Computed values

SbNbBi2I2 (P-6m2) was studied in PBE+D3(BJ), where its E$_f$ equals 0.04 eV per atom.
Within PBE, HfVTi$_2$Si$_4$ (Pmm2) is found to have an E$_f$ of -0.44 eV per atom.
Zr$_3$WN$_4$ (P-6m2) was studied in PBE, where its E$_f$ equals -1.24 eV per atom.
ThSb$_2$ (P4/nmm) was studied in r²SCAN, where its E$_f$ equals -0.93 eV per atom.
As measured, SiC (cubic, beta, F-43m) has a formation enthalpy of -65.3 kJ/mol (298.15 K). 57R-SiC (R3m) was studied in r²SCAN (remark: doubtful: it includes the strain energy of another functional's geometry), where its E$_f$ equals -0.36 eV per atom.
In experiments on Hg2WO4 (phase not stated), the formation enthalpy is -958 kJ/mol (298 K). Hg$_2$WO$_4$ (C2/c) was studied in PBEsol (remark: doubtful: it includes the strain energy of another functional's geometry), where its E$_f$ equals -1.41 eV per atom.
ScAlN$_2$ (R-3m) was studied in LDA, where its E$_f$ equals -1.96 eV per atom.
Within MACE-MPA-0 (machine-learned potential), ScInGa2N4 (R3m) is found to have an E$_f$ of -0.40 eV per atom.
WNbS$_2$Se$_2$ (P-6m2) was studied in LDA (remark: doubtful: it includes the strain energy of another functional's geometry), where its E$_f$ equals -0.90 eV per atom.
BiVO4 (P-4m2) was studied in r²SCAN (remark: doubtful: it includes the strain energy of another functional's geometry), where its E$_f$ equals -1.58 eV per atom.
LiScF$_4$ (R-3m) was studied in SevenNet-l3i5 (machine-learned potential), where its E$_f$ equals -3.55 eV per atom.
Within PBEsol, HgTlAlTe$_4$ (I-4) is found to have an E$_f$ of -0.21 eV per atom.
In experiments on TaFe2 (P63/mmc), the formation enthalpy is -57.8 kJ/mol. C14 Laves phase TaFe$_2$ was studied in PBEsol (remark: doubtful: it includes the strain energy of another functional's geometry), where its E$_f$ equals -0.22 eV per atom.
CaCdSnH$_2$ (P3m1) was studied in PBE (remark: doubtful: it includes the strain energy of another functional's geometry), where its E$_f$ equals -0.16 eV per atom.
Within r²SCAN, Ru$_3$Ge (Pm-3m) (remark: doubtful: it includes the strain energy of another functional's geometry) is found to have an E$_f$ of 0.26 eV per atom.
Within PET-OMAD-S (machine-learned potential), ScBN$_2$ (Cm) (remark: doubtful: it includes the strain energy of another functional's geometry) is found to have an E$_f$ of -1.10 eV per atom.
BaMnSb$_2$ (I4/mmm) was studied in LDA, where its E$_f$ equals -0.47 eV per atom.
CaSnPb$_2$ (P4/mmm) was studied in PBEsol, where its E$_f$ equals -0.40 eV per atom.
Within PBEsol, CoNi$_3$Ge$_2$Si$_2$ (Pm) (remark: doubtful: it includes the strain energy of another functional's geometry) is found to have an E$_f$ of -0.45 eV per atom.
Measurements on TiO2 (P42/mnm) find a formation enthalpy of -912 kJ/mol (rutile, 298 K). rutile TiO$_2$ was studied in PBE (remark: doubtful: it includes the strain energy of another functional's geometry), where its E$_f$ equals -2.99 eV per atom.
Within PET-OMat-S (machine-learned potential), AuAs3 (P4/mmm) is found to have an E$_f$ of 0.11 eV per atom.
Hg2SSe (Amm2) was studied in LDA (remark: doubtful: it includes the strain energy of another functional's geometry), where its E$_f$ equals -0.04 eV per atom.
Within PET-OMat-S (machine-learned potential), monoclinic InGaAl8As10 (Cm, no. 8) is found to have an E$_f$ of -0.43 eV per atom.
Within PBEsol, T-La2CuO4 (I4/mmm) is found to have an E$_f$ of -2.68 eV per atom.
Within LDA, InAg$_3$O$_2$ (Cmme) is found to have an E$_f$ of -0.25 eV per atom.
Within revPBE, NiCuAl2 (P4/mmm) is found to have an E$_f$ of -0.44 eV per atom.
Au2Ta2P3Cl3 (Amm2) was studied in PBE, where its E$_f$ equals -0.37 eV per atom.
PtNi$_3$AuZn$_3$ (P-4m2) was studied in PBE, where its E$_f$ equals -0.21 eV per atom.
Nb5Fe4Si4 (I4/m) was studied in PBE, where its E$_f$ equals -0.58 eV per atom.
Within PBEsol, Cd$_3$Zn$_4$O$_7$ (Imm2) is found to have an E$_f$ of -1.25 eV per atom.
SrSc$_2$TiO$_6$ (Imm2) was studied in MACE-MPA-0+D3(BJ) (machine-learned potential), where its E$_f$ equals -3.42 eV per atom.
cristobalite-like BAsO$_4$ was studied in PBEsol, where its E$_f$ equals -1.71 eV per atom.